Simulation summary

Calculations on the (100) surface plane of SrPdMnGe2 (strontium palladium manganese germanide) (I-4m2, no. 119) (4.3 Å film) with HSE06 hybrid DFT yield a N(E) within ~0.2 eV of EF of 0.385 states/eV per atom, a degree of spin polarisation around EF of 5.85 % and a largest local magnetic moment (spin contribution) of 4.211 Bohr magnetons.

Calculations on a neutral H vacancy (site 2 of 4) in AlH3 (Cmcm) (72-atom cell) with vdW-DF yield a net spin magnetic moment per cell of 1 Bohr magnetons and a largest local magnetic moment (spin contribution) of 0.276 Bohr magnetons.

With r2SCAN meta-GGA, we obtain for In6P2As3Sb (P2/m, no. 10) a V/N of 23.1 Å³/atom.

Calculations on substitutional silver on the platinum site in Cs2PtH4 (cesium platinum hydride) (P42/mnm, no. 136) (1 in 4) with r2SCAN meta-GGA yield a net spin magnetic moment per cell of 1 Bohr magnetons and a largest local magnetic moment (spin contribution) of 0.184 Bohr magnetons.

Calculations on the Si2GeSn(100) surface (Ama2, no. 40) (10.0 Å film, hydrogen-capped) with r2SCAN meta-GGA yield a calculated direct band gap of 1.020 eV.

Calculations on the LaZnAsN(11-20) surface (P63mc, no. 186) (4.0 Å film) with HSE06 hybrid DFT yield a N(E) within ~0.2 eV of EF of 0.682 states/eV per atom.

With r2SCAN meta-GGA, we obtain for the (11-20) surface plane of Ru-Rh-Pd compound RuRh2Pd (R-3m, no. 166) (8.0 Å film) a γ_surf of 2.49 J/m2.

Calculations on a two-dimensional structure of In5Ga3Te2Se6 (Cm, no. 8) (1 layer) with HSE12s+SOC yield a calculated direct band gap of 2.326 eV.

With MACE-MPA-0 (machine-learned potential), we obtain for Ga4BAs3Sb2 (R3m, no. 160) a formation energy from the elements of -0.10 eV atom⁻¹.

With DFT (PBEsol), we obtain for substitutional scandium on the vanadium site (site 2 of 2) in WV2IrO8 (tungsten vanadium iridium oxide) (Imm2, no. 44) (1 in 6) a N(E) within ~0.4 eV of EF of 0.361 states/eV per atom, a degree of spin polarisation around EF of 59.64 %, a net spin magnetic moment per cell of 5.508 Bohr magnetons and a largest local magnetic moment (spin contribution) of 1.075 Bohr magnetons.

Calculations on a neutral Au-on-Pd antisite (site 3 of 5) in MnPd14Au (P4/mmm) (32-atom cell) with r2SCAN meta-GGA yield an average outward displacement of the defect's nearest neighbors of 0.018 Å and a maximum change in position of a host atom of 0.021 Å.

With BEEF-vdW, we obtain for the Cu2CdSiS2Se2(110) surface (Fmm2, no. 42) (11.1 Å film) an electron affinity of 5.14 eV.

With r2SCAN meta-GGA, we obtain for a two-dimensional structure of Sn2Te2Se (R-3m, no. 166) (1 layer) (remark: doubtful: the k-mesh, or the interpolation on it, may be too coarse) a N(E) within ~0.2 eV of EF of 0.421 states/eV per atom.

With DFT-LDA, we obtain for La substituting for Ti in B2 TiRu (Pm-3m) (25% La) a N(E) within ~0.4 eV of EF of 0.600 states/eV per atom.

Calculations on a two-dimensional structure of In2Ga2Se3Te (Pm, no. 6) (3 layers) with PBEsol+D3(BJ) (remark: doubtful) yield an E_vac − E_VBM of 5.56 eV.

Calculations on CoRh3Ni4Cu6 (Pm) with DFT (PBEsol) yield a mean interatomic distance between cobalt and its 12 nearest neighbouring atoms of 2.539 Å and a mean interatomic distance between rhodium and its 12 nearest neighbouring atoms of 2.565 Å.